monoclinic HgZn3Mg6S2Te8 [Cm], biaxially strained by +1% in the (100) plane
functional: HSE06
lattice parameter along the a axis: 35.95 Å
length of lattice vector b: 4.447 Å
c: 7.703 Å
mass per unit volume: 4.399 g/cm^3
average nearest-neighbour interatomic distance: 2.653 Å
shortest Mg–neighbor distance in the first coordination shell: 2.433 Å

orthorhombic Al5GaSbAs5 [Pmm2]
functional: HSE06
lattice parameter along the a axis: 4.070 Å
length of lattice vector b: 4.070 Å
c: 17.24 Å
mass per unit volume: 4.077 g/cm^3
average nearest-neighbour interatomic distance: 2.480 Å
shortest Al–neighbor distance in the first coordination shell: 2.467 Å